First-principles data

With r²SCAN+SOC, we obtain for a neutral Ti-on-Zr antisite (site 3 of 3) in Zr5Ti3N8 (P2/m) (32-atom cell) a N(E) within ~0.4 eV of EF of 0.388 states/eV per atom.
Calculations on Pt2HfTiSe8 (P2/m) with HSE06+D3(BJ) yield a computed energy gap of 0.40 eV.
Calculations on hexagonal GST147 (P-3m1) with LDA yield a computed E_LUMO − E_HOMO of 0.145 eV.
With r2SCAN, we obtain for the (110) face of hafnium monosulfide (I41md) (17.9 Å film) a surface energy σ of 1.71 J/m^2.
Calculations on Ga4V2Zr (I4/mmm) with rev-vdW-DF2 yield a N(E) within ~0.4 eV of EF of 0.487 states/eV per atom.
With PBEsol, we obtain for In2TeMoO8 (Cmmm) a bulk modulus K of 156 GPa.
With r2SCAN, we obtain for an Al(Ga) center (site 1 of 3) in Ga4ZnAu3La2 (P-4m2) (1 in 16) a lattice constant a of 4.391 Å, a lattice constant c of 10.65 Å, a mean dopant–neighbour distance over the 4 closest atoms of 2.577 Å and an atomic volume change ΔΩ/Ω0 of -0.070 %.
With MVS, we obtain for Cu7Pt3 (P-1) a N(E) within ~0.4 eV of EF of 0.398 states/eV per atom.
With HSE06, we obtain for the (110) face of fluorite-type Sn2Pt (Fm-3m) (4.6 Å film) a N(E) within ~0.2 eV of EF of 0.519 states/eV per atom.
With N12, we obtain for Ta2RuCo5 (Cmmm) a volume per atom of 12.1 A^3/atom.
Calculations on a thin (110)-oriented layer of In2Sc3Mg (about 8 Å thick, with Ga for the outermost In) with vdW-DF3-opt2 yield a work function Φ of 3.93 eV.
With r²SCAN+D3(BJ), we obtain for a 2D form of Sn2ZrS4Se2 (C2/m) (2 layers) a cleavage energy Ecl of 0.31 J/m^2.
Calculations on the (11-20) face of Al2NiPtTi2 (P-6m2) (6.5 Å film) with PBEsol yield a surface energy σ of 2.09 J/m^2.
With BLYP, we obtain for the (100) face of PtIr2Fe (I-4m2) (5.7 Å film) (remark: doubtful: it includes the strain energy of another functional's geometry) a surface energy σ of 2.00 J/m^2.
With r²SCAN+D3(BJ), we obtain for a 2D form of GaYI (P-3m1) (1 layer) an avg. NN distance rNN of 2.850 Å, a vertical distance between the top and bottom atoms of 8.033 Å and a lattice constant a of 4.159 Å.
With HSE06, we obtain for the (100) face of CaBe2Ge2-type Pd2SrSb2 (13.9 Å film) a work function Φ of 4.14 eV.
Calculations on Cs2AgCoI5Cl (Cm) with rSCAN (remark: doubtful: it includes the strain energy of another functional's geometry) yield a mixing energy relative to Cs2AgCoCl6 and Cs2AgCoI6 in the P-3m1 structure of 4.612 meV atom⁻¹.
With r²SCAN+SOC, we obtain for a Cu(Zn) center (next to 2 Zn) in GaZn3Sr3 (P-1) (1 in 12) (remark: doubtful: it includes the strain energy of another functional's geometry) an energy of substitution of 0.37 eV.
Calculations on GaIn2P2As (Cm) with HSE06 yield a computed largest gap near EF of 1.201 eV and a computed E_LUMO − E_HOMO of 1.201 eV.
Calculations on a Nb(Si) center in B20 cobalt monosilicide (P213) (1 in 16) with HSE06 (remark: doubtful: it includes the strain energy of another functional's geometry) yield an energy of substitution of 1.74 eV.
Calculations on an O(i)⁰ center in ZnCd6Te7 (R3m) (42-atom cell, from the pure elements) with r²SCAN+rVV10 (remark: doubtful: it includes the strain energy of another functional's geometry) yield a defect formation energy of -0.84 eV.
With r2SCAN, we obtain for Bi substituting for Al in B2 RuAl (Pm-3m) (1 in 16) an energy of substitution of 2.97 eV.
With HSE06, we obtain for In5Ga2P5As2 (Imm2) a computed largest gap near EF of 1.107 eV and a computed E_LUMO − E_HOMO of 1.107 eV.
With PBEsol, we obtain for Cs2SeF4Cl2 (I4/m) a lowest optical-branch frequency at the BZ center (negative for an imaginary mode) of 18.03 cm⁻¹.